Calculated properties

Within r2SCAN, Ba6RhAg3 (space group P21/c) is found to have a field gradient Vzz (Rh) of -1.02 ×10²¹ V/m² and a field gradient's asymmetry (Rh) of 0.70. Within r2SCAN, YCoAl (space group Pnma, No. 62) is found to have a states at the Fermi level per eV per atom of its element (Y 4d) of 0.34, a states at the Fermi level per eV per atom of its element (Co 3d) of 0.51 and a states at the Fermi level per eV per atom of its element (Al 3p) of 0.26. Within r2SCAN, HfSn(PO4)2 (space group C2/m, No. 12) is found to have an energy above hull of 55 meV/atom, a cohesive energy of 5.85 eV/atom, a density of 4.85 g/cm³ and a formation energy with spin-orbit coupling of -2.589 eV/atom. Within r2SCAN, Ni12Ga3Ge (space group P4/mmm) is found to have a resistivity times mean free path along worst axis of 20.1 ×10⁻¹⁶ Ω m² and a spin polarisation of current of 9 %. Within r2SCAN+rVV10, cesium strontium bromide (space group Pnma, No. 62) is found to have a volume of 39.8 Å³/atom. AgGa4 (space group Cmcm) was studied in r2SCAN, where its plasma frequency equals 6.20 eV, its rms Fermi velocity equals 9.77 ×10⁵ m/s, its resistivity times mean free path equals 13.1 ×10⁻¹⁶ Ω m², its lowest plasma frequency equals 5.23 eV, its highest plasma frequency equals 7.15 eV and its resistivity times mean free path along best axis equals 10.1 ×10⁻¹⁶ Ω m². Within r2SCAN, La3Au4Zn4 (space group Immm, No. 71) (remark: metallic, and in good metals electrons carry most of the heat) is found to have a bulk over shear modulus of 5.10, a longitudinal sound speed of 3.18 km/s, a transverse sound speed of 1.25 km/s, a mean sound speed of 1.42 km/s, a Debye temperature of 152 K and a minimum lattice thermal conductivity of 0.41 W/(m K). Within r2SCAN+U, SrMn3(AsO4)3 (space group Imma, No. 74) is found to have a volume of 13.4 Å³/atom. Tl2CaTa2O7 (space group C2/m, No. 12) was studied in r2SCAN+rVV10, where its energy above hull equals 20 meV/atom, its cohesive energy equals 6.29 eV/atom, its density equals 8.72 g/cm³ and its formation energy with spin-orbit coupling equals -2.632 eV/atom. Ca5SnBr12 (space group C2/m, No. 12) was studied in r2SCAN+rVV10, where its mean electron effective mass equals 1.70 m_e. BaLaAlTe4 (space group P21/m) was studied in r2SCAN+rVV10, where its mean Bader charge (Ba) equals 1.45 e, its mean Bader charge (La) equals 1.77 e, its mean Bader charge (Al) equals 2.03 e and its mean Bader charge (Te) equals -1.31 e. NiCrSe2 (space group P21/c) was studied in r2SCAN+rVV10, where its volume equals 19.0 Å³/atom.